{"compound": "underdense amorphous InGaZnO₄ of density 5.53 g/cm³", "system": "O atom (bonded to 3 Ga; 2.59 Å from the defect) at an O vacancy holding two H (charge +2; as one H on metal and a hydroxyl; the missing O was bonded to 1 In, 1 Ga and 1 Zn; nearest metals Zn at 1.9 Å, In at 2.1 Å, Ga at 2.7 Å, Zn at 3.4 Å and Zn at 3.4 Å)", "method": "r2SCAN", "remark": "not checked against measurements; a learned potential made the glass; without the cell's charged background, about 0.2 eV higher per unit of positive charge; with the core hole its sign may differ", "initial-state contribution to the O 1s binding energy shift from the average over O atoms in the defect-free film [eV]": 0.54, "O 1s binding energy shift in the initial-state approximation, relative to the same atom without the defect [eV]": 0.14}
{"compound": "amorphous oxide of In and Ga in the atomic ratio 1:1", "system": "O atom (bonded to 2 In and 1 Ga; 3.18 Å from the defect) at interstitial H (charge -1; as a hydroxyl; nearest metals In at 2.4 Å, Ga at 2.5 Å, In at 2.5 Å, In at 2.7 Å and Ga at 3.0 Å)", "method": "r2SCAN", "remark": "not checked against measurements; a learned potential made the glass; metals trap two of the electrons, and in HSE06 such forms are almost never as stable as charge +1; includes a lasting rearrangement of the glass; without the cell's charged background, about 0.2 eV higher per unit of positive charge; with the core hole its sign may differ", "initial-state contribution to the O 1s binding energy shift from the average over O atoms in the defect-free film [eV]": -0.61, "O 1s binding energy shift in the initial-state approximation, relative to the same atom without the defect [eV]": -0.43}